DFT results

When LaIr2CdBi2 [P-4m2] is calculated with r2SCAN+rVV10, the density is 11.86 g/cm³, the decomposition energy (negative if stable) is 213 meV/atom, the cohesive energy of the solid is 4.56 eV per atom and the electronic density of states at the Fermi level N(EF) is 0.69 per eV per atom.
We ran r2SCAN+rVV10 on CsYCoS3 [Cmcm] and found that its ΔEf is -1.62 eV per atom.
When hexagonal Zr4B6Se [P-6m2, no. 187] is calculated with DFT-r2SCAN, the density is 6.48 g/cm³, the cohesive energy of the solid is 6.78 eV per atom and the electronic density of states at the Fermi level N(EF) is 0.11 per eV per atom.
We ran r2SCAN, from the optical spectrum on tetragonal V2C [P42/mnm, no. 136] and found that its free-carrier plasma energy is 4.10 eV.
We ran G0W0 from r2SCAN on trigonal PoTe2 [P-3m1, no. 164] and found that its excited-electron lifetime at 2 eV from one-shot GW is 16.5 fs, its inelastic mean free path of electrons at 2 eV from one-shot GW is 16.3 nm, its inelastic mean free path of electrons at 5 eV from one-shot GW is 6.5 nm, its G0W0 quasiparticle lifetime of holes 2 eV below the Fermi level is 10.5 fs and its inelastic mean free path (IMFP) of 2 eV holes from G₀W₀ is 9.9 nm.
When YAl(BO3)2 [R-3] (temperature: 300, mass of: Y, mass: 27.0) is calculated with Boltzmann equation in r2SCAN, with Y's mass set to 27, the directionally averaged κL at room temperature from the r2SCAN phonon BTE with one element's mass altered is 16.27 W/m-K, the maximum directional κL at room temperature from the r2SCAN phonon Boltzmann transport equation with one element's mass modified is 17.59 W/m-K, the smallest principal component of the lattice thermal conductivity tensor at room temperature from the Boltzmann transport equation with r²SCAN and a modified mass for one element is 13.61 W/m-K, the ratio of maximum to minimum directional lattice thermal conductivity at room temperature from the Boltzmann transport equation with r2SCAN and an altered atomic mass for one element is 1.29, the isotopically pure average lattice thermal conductivity at room temperature (r2SCAN, BTE, one element's mass changed) is 16.38 W/m-K and the mean phonon Γ/ω at room temperature (r2SCAN BTE, atomic mass of one species altered) is 1.21 %.
We ran r2SCAN+DMFT at 600 K with no U on the anions on monoclinic Sc8Hf3TaN12 [C2, no. 5] and found that its DMFT optical conductivity integrated up to 0.5 eV, normalized to the band-structure value is 102 %, its DMFT luminous transmittance of a 10 nm thick film is 88 %, its DMFT-calculated solar-weighted absorptance of the optically smooth metal is 36 %, its absorption coefficient at a wavelength of 633 nm from dynamical mean-field theory is 37.2 per μm, its DMFT reflectance at 633 nm is 72 % and its Eg from paramagnetic DMFT optics is 0.0 eV.
When orthorhombic HfWRe2N6 [Amm2, no. 38] is calculated with DFT-r2SCAN, the G-modulus is 136 GPa and the Young modulus is 347 GPa.